Simulation summary

BaCuO₂ (#152), neutral native O interstitial, 36-atom host supercell, chemical potentials taken from the elemental phases | HSE06 (remark: doubtful: it includes the strain energy of another functional's geometry) | formation energy -1.39 eV
Au₂Cu₂SnSb (#107), neutral Au monovacancy (next to 1 Au, 4 Cu, 4 Sb and 1 Sn), 30-atom host supercell, chemical potentials taken from the elemental phases | PET-OMAD-S (machine-learned potential) | formation energy 0.79 eV
La2HfO5 (C2/c), neutral Hf interstitial, 48-atom cell, from the pure elements | PBEsol | formation energy 3.74 eV
TlSbO₃ (#148), neutral O monovacancy, 30-atom host supercell, chemical potentials taken from the elemental phases | SevenNet-l3i5 (machine-learned potential) | formation energy 3.41 eV
W₂RuPt (#139), neutral Pt monovacancy, 32-atom host supercell, chemical potentials taken from the elemental phases | r2SCAN | formation energy 4.41 eV
GdRu₃B₂ (#191), neutral Gd monovacancy, 36-atom host supercell, chemical potentials taken from the elemental phases | r2SCAN (remark: doubtful: it includes the strain energy of another functional's geometry) | formation energy 3.77 eV
ordered In₀.₅Al₀.₅O (#166), neutral native O interstitial, 28-atom host supercell, chemical potentials taken from the elemental phases | SevenNet-0 (machine-learned potential) | formation energy -1.80 eV
LiGeBiTe₃ (#156), neutral Te antisite on the Bi site, 24-atom host supercell, chemical potentials taken from the elemental phases | HSE06 (remark: doubtful: it includes the strain energy of another functional's geometry) | formation energy 1.81 eV
CaPd₄Au₈ (#12), neutral interstitial O atom, 26-atom host supercell, chemical potentials taken from the elemental phases | r2SCAN | formation energy -0.54 eV
AgF (P63/mmc), neutral F interstitial, 36-atom cell, F-rich | r2SCAN | formation energy -0.70 eV
Ga₇P₂As₄Sb (#8), neutral Ga antisite on the As site (site 4 of 4), 42-atom host supercell, chemical potentials taken from the elemental phases | MACE-MPA-0 (machine-learned potential) | formation energy 1.37 eV
BaAu2AlSn (P4/nmm), neutral Sn-on-Au antisite (9-fold site), 30-atom cell, from the pure elements | HSE06 (remark: doubtful: it includes the strain energy of another functional's geometry) | formation energy 0.80 eV